{"compound": "CoI3", "space_group": "C2/m", "system": "neutral interstitial hydrogen atom, 32-atom cell", "method": "BEEF-vdW", "net spin magnetisation per cell [μB]": 1.001, "maximum local spin moment [μB]": 0.796}
{"compound": "I2OTh", "space_group": "R3m", "system": "thorium-site yttrium, 1 in 7", "method": "r2SCAN+D3(BJ)", "cell parameter a [Å]": 3.998, "c lattice constant [Å]": 24.93, "average distance from the dopant site to its 3 nearest neighbors [Å]": 2.336, "volume change per atom [%]": -0.688}
{"compound": "Cd2Co2La4Zn", "space_group": "Pm", "method": "DFT-r2SCAN", "mean bond length at the Zn site for 2-fold coordination [Å]": 2.974, "mean bond length at the Cd site for 2-fold coordination [Å]": 3.075}
{"compound": "Y8FeSb3TeSe3", "space_group": "C2/m", "method": "DFT-r2SCAN", "D_calc [g cm⁻³]": 5.726, "mean nearest-neighbor separation [Å]": 2.891, "cell parameter a [Å]": 14.65, "b [Å]": 8.452, "c lattice constant [Å]": 8.546, "lattice parameter β (conventional cell) [degrees]": 124.9}
{"compound": "Ag7Au2Ga2", "space_group": "C2/m", "system": "(010) surface plane, 12.0 Å film", "method": "HSEsol", "calculated VBM–CBM gap [eV]": 0.00}
{"compound": "Cu2S2SiTe2Zn", "space_group": "Fmm2", "system": "tellurium-site iodine, 1 in 8", "method": "DFT-r2SCAN", "cell parameter a [Å]": 7.853, "b [Å]": 8.054, "c lattice constant [Å]": 11.28, "average distance from the dopant site to its 4 nearest neighbors [Å]": 2.736, "volume change per atom [%]": 1.212}
{"compound": "argentic fluoride", "space_group": "Pbcn", "system": "(010) surface plane, 10.6 Å film", "method": "DFT-r2SCAN", "mean nearest-neighbor separation [Å]": 2.076, "film thickness (nucleus to nucleus) [Å]": 8.962, "smallest interatomic separation [Å]": 2.025}
{"compound": "D024 Pd3Ti", "system": "titanium-site vanadium (site 2 of 2), 1 in 12", "method": "DFT-r2SCAN", "remark": "doubtful: the run may have ended in a false, metastable or unconverged electronic or spin state", "energy of substitution [eV]": 1.48}
{"compound": "AgNi12Sn3", "space_group": "P4/mmm", "system": "nickel-site cobalt (site 1 of 5), 4.17% Co", "method": "DFT-PBEsol", "density of states within about 0.4 eV of the Fermi energy [states/eV per atom]": 1.072, "degree of spin polarisation around EF [%]": -25.07, "net spin magnetisation per cell [μB]": 5.418, "maximum local spin moment [μB]": 1.797}
{"compound": "Cu3Sn", "space_group": "P6_3/mmc", "method": "LDA+SOC", "density of states within about 0.4 eV of the Fermi energy [states/eV per atom]": 0.269}
{"compound": "C2InSiTi4", "space_group": "P-6m2", "method": "DFT-PBEsol", "mean atomic volume [Å3/atom]": 13.6}
{"compound": "CdGeO4Zn", "space_group": "Cm", "system": "neutral cadmium vacancy (5-fold site), 28-atom cell", "method": "r2SCAN+D3(BJ)-ATM", "net spin magnetisation per cell [μB]": 2, "maximum local spin moment [μB]": 0.436}
{"compound": "BiS4Tl2Y", "space_group": "P2/m", "system": "bismuth-site zirconium, 1 in 4", "method": "WC", "remark": "doubtful: it includes the strain energy of another functional's geometry", "energy of substitution [eV]": -2.77}
{"compound": "AsIn7Sb6", "space_group": "R3m", "system": "neutral indium vacancy (site 7 of 7), 42-atom cell", "method": "WC", "density of states within about 0.4 eV of the Fermi energy [states/eV per atom]": 0.243}
{"compound": "HfPt3Ti", "space_group": "Cmcm", "method": "DFT-PBEsol", "mean atomic volume [Å3/atom]": 16.3}
{"compound": "half-Heusler RuSbV", "system": "ruthenium-site manganese, 1 in 8", "method": "DFT-PBEsol", "remark": "doubtful", "net spin magnetisation per cell [μB]": 0.441, "maximum local spin moment [μB]": 0.413}
{"compound": "Ta2WS5Se", "space_group": "Cm", "system": "sheet, 1 layer", "method": "rVV10", "enthalpy of formation [eV atom⁻¹]": -0.89}
{"compound": "HfPt3Se8", "space_group": "C2/m", "system": "two-dimensional (2D) nanosheet, 2 layers", "method": "DFT (LDA)", "EA [eV]": 5.06}
{"compound": "AgGeRhS4", "space_group": "Imma", "method": "PBEsol+DMFT", "largest persistent d-electron local moment in the paramagnet [μB]": 0.009, "largest instantaneous d-shell magnetic moment [μB]": 1.191}
{"compound": "BeZn2Hg2Te5", "space_group": "Pm", "method": "LC-ωPBE", "E_onset (α = 10 μm⁻¹) [eV]": 6.301, "power reflection coefficient at 589 nm [%]": 14.47, "real part of the complex refractive index at 589 nm": 2.228, "imaginary refractive index (589 nm)": 0.000, "real part of the complex refractive index at 193 nm": 3.188, "imaginary refractive index (193 nm)": 0.257}
{"compound": "Ba2LuO6W", "space_group": "Fm-3m", "method": "PET-OMat-S (machine-learned potential)", "mean atomic volume [Å3/atom]": 15.0}
{"compound": "AlN3SiZn", "space_group": "P1", "system": "aluminum-site lead, 1 in 6", "method": "MACE-MPA-0 (machine-learned potential)", "energy of substitution [eV]": 6.06}
{"compound": "NiO6Sr2U", "space_group": "Fm-3m", "method": "TM", "mean atomic volume [Å3/atom]": 13.6}
{"compound": "nickel orthogermanate", "space_group": "Fd-3m", "method": "r2SCANh", "calculated widest band gap in the vicinity of the Fermi level [eV]": 3.341, "calculated E_gap (HOMO-LUMO) [eV]": 3.341, "maximum local spin moment [μB]": 1.723, "lab value": "ordered moment = 2.2 μB (cubic, for Ni, 4.2 K)"}
{"compound": "TaSi2", "space_group": "P3112", "system": "Ge substituting for Ta, 1 in 9", "method": "DFT-r2SCAN", "remark": "doubtful: the average over energy may be far from the value at the Fermi level itself, and can even change the other way", "density of states within about 0.4 eV of the Fermi energy [states/eV per atom]": 0.279}
{"compound": "HgPSbSn3", "space_group": "P2_1/m", "system": "(010) surface plane, 6.0 Å film", "method": "DFT-PBEsol", "density of states within about 0.2 eV of the Fermi energy [states/eV per atom]": 0.249}
{"compound": "Al2Au3", "space_group": "R-3m", "method": "DFT-PBEsol", "mean atomic volume [Å3/atom]": 16.6}
{"compound": "Pd5Se2Sn", "system": "neutral selenium on the tin site in a sheet, 32-atom cell", "method": "DFT-r2SCAN", "electron work function [eV]": 4.96}
{"compound": "Fe3Mo4", "space_group": "Cmmm", "system": "neutral molybdenum vacancy (15-fold site), 42-atom cell", "method": "PBEsol+DMFT", "largest persistent d-electron local moment in the paramagnet [μB]": 0.747, "largest instantaneous d-shell magnetic moment [μB]": 1.957}
{"compound": "Al5S8", "space_group": "F-43m", "method": "DFT-HSE06", "density of states within about 0.4 eV of the Fermi energy [states/eV per atom]": 0.364}
{"compound": "Ir5Ti6W", "space_group": "Cmmm", "system": "neutral iridium vacancy (site 1 of 3), 36-atom cell, from the pure elements", "method": "DFT (LDA)", "remark": "doubtful: it includes the strain energy of another functional's geometry", "formation energy [eV]": 2.61}
{"compound": "Cu3TiZn4", "space_group": "P4/mmm", "system": "copper-site manganese (site 2 of 3), 1 in 12", "method": "DFT-r2SCAN", "density of states within about 0.4 eV of the Fermi energy [states/eV per atom]": 0.420}